First-principles data

Formula & Symmetry & Case & Theory & Remark & Result & measured \\
\hline
hexagonal FePd & P6₃/mmc & - & PBEsol & - & density of states within about 0.2 eV of the Fermi level 0.844 states/eV per atom; mean Fermi velocity 3.507 10⁵ m/s; spin polarisation near the Fermi level -64.75 %; largest spin moment on one atom 2.893 μB & FePd (CuAu type, P4/mmm): ordered moment 2.9 μB (for Fe, ordered state) \\
orthorhombic Ti₂TaMoSi₄ & Pmm2 & - & PBEsol & - & density of states within about 0.2 eV of the Fermi level 0.441 states/eV per atom & - \\
TiAgAl2 & R3m & - & r2SCAN & - & density of states within about 0.2 eV of the Fermi level 0.636 states/eV per atom; mean Fermi velocity 2.982 10⁵ m/s & - \\
fcc YH₃ & - & (001) plane strained biaxially by +2.4% & PBE & - & density of states within about 0.2 eV of the Fermi level 0.067 states/eV per atom & - \\
CSi7 & Pm & -1.5% uniaxial strain along [100] & PBEsol & - & density of states within about 0.2 eV of the Fermi level 0.084 states/eV per atom & - \\
trigonal PtCoNiSi₆ & P3m1 & pressurized to 4.5 GPa & r2SCAN & - & density of states within about 0.2 eV of the Fermi level 0.145 states/eV per atom & - \\
rhombohedral VTaC₂ & R3̄m & (101̄0) plane strained biaxially by +3% & PBE & - & density of states within about 0.2 eV of the Fermi level 0.453 states/eV per atom; mean Fermi velocity 4.442 10⁵ m/s; energy relative to the unstrained cell 33.46 meV/atom; mean in-plane stress, positive in tension 17.24 GPa & - \\
trigonal NbMo₂S₃Se₃ & P3m1 & - & TPSS & - & density of states within about 0.2 eV of the Fermi level 0.284 states/eV per atom & - \\
monoclinic SnTa₃CGe₃ & Cm & - & SCAN & - & density of states within about 0.2 eV of the Fermi level 0.344 states/eV per atom & - \\
orthorhombic Cr₃Fe₃Sn₂ & Amm2 & - & r2SCAN+rVV10 & doubtful & density of states within about 0.2 eV of the Fermi level 0.574 states/eV per atom; spin polarisation near the Fermi level 13.76 %; largest spin moment on one atom 2.549 μB & - \\
half-Heusler IrMnSb & F4̄3m & (111) plane strained biaxially by +2.25% & PBEsol & - & density of states within about 0.2 eV of the Fermi level 0.481 states/eV per atom; mean Fermi velocity 4.061 10⁵ m/s; spin polarisation near the Fermi level 50.81 %; largest spin moment on one atom 3.263 μB; energy relative to the unstrained cell 12.45 meV/atom; mean in-plane stress, positive in tension 4.678 GPa & - \\
orthorhombic TiTaSi & Ima2 & - & PBEsol & - & density of states within about 0.2 eV of the Fermi level 0.599 states/eV per atom & - \\